Calculated properties

Crystal & Symmetry & System & Theory & Remark & Result \\
\hline
intermetallic Zr$_2$AuCu & I4/mmm & - & PET-OMat-S (machine-learned potential) & doubtful: it relaxed to a cell whose proportions differ from the given one's by over 8% & elastic constant C$_{11}$ 151.0 GPa; elastic constant C$_{12}$ 79.67 GPa; elastic constant C$_{13}$ 112.0 GPa; elastic constant C$_{33}$ 176.6 GPa; elastic constant C$_{44}$ 51.54 GPa \\
Hg$_2$STe & P$\bar{4}$m2 & (001)-plane biaxial strain: +3%, cell clamped out of plane & hybrid DFT (HSE06) & - & E$_{strain}$ 15.96 meV atom⁻¹; mean biaxial stress (tension positive) 2.668 GPa \\